| compound | space group | case | method | remark | surface energy per unit area [J m⁻²] |
|---|---|---|---|---|---|
| Al3NiNb2 | P6_3/mmc | (10-10) surface plane, 8.9 Å thick film | SOGGA | doubtful: it includes the strain energy of another functional's geometry | 2.43 |
| Zn2Pd5Si | Pbam | (100) surface plane, 13.4 Å thick film | r²SCAN | - | 1.44 |
| Al2Au3 | Pnma | (100) surface plane, 6.0 Å thick film | HSE | doubtful: it includes the strain energy of another functional's geometry | 1.07 |
| InCu3Ag | P-1 | (001) surface plane, 12.1 Å thick film | LDA | doubtful: it includes the strain energy of another functional's geometry | 1.22 |
| CuBa2O3 | Immm | (100) surface plane, 3.8 Å thick film | r²SCAN | - | 0.75 |
| AlNiTi2 | I4/mmm | (100) surface plane, 8.2 Å thick film | GGA-PBEsol | - | 1.96 |
| BiKO2 | C2/c | (100) surface plane, 9.6 Å thick film | GGA-PBEsol | - | 0.47 |
| In3As2Sb | Cmc2_1 | (110) surface plane, 8.6 Å thick film | MACE-MPA-0 (machine-learned potential) | - | 0.39 |
| Bi4Pt2Rh | C2/m | (001) surface plane, 6.1 Å thick film | r²SCAN+D3(BJ)-ATM | doubtful: it includes the strain energy of another functional's geometry | 1.05 |
| TiHfN | C2/m | (001) surface plane, 19.4 Å thick film | MS-B86bl | doubtful: it includes the strain energy of another functional's geometry | 1.81 |
| fluorite-type Sn2Pt | - | (311) surface plane, 9.7 Å thick film | LDA | doubtful: it includes the strain energy of another functional's geometry | 0.96 |
| YH2Cl | P6/mmm | (11-20) surface plane, 11.4 Å thick film | LDA | doubtful: it includes the strain energy of another functional's geometry | 0.71 |
| PtCo2 | I4_1/amd | (001) surface plane, 16.4 Å thick film | PET-OMat-S (machine-learned potential) | - | 1.96 |
| Bi2MgO6 | P4_2/mnm | (001) surface plane, 19.6 Å thick film | HSE | - | 1.54 |
| Hf2TiCrN4 | I-4m2 | (100) surface, 8.8 Å film | WC | doubtful: it includes the strain energy of another functional's geometry | 1.52 |
| BaSnNb2O8 | C2/m | (100) surface, 9.0 Å film | r²SCAN+rVV10 | - | 1.75 |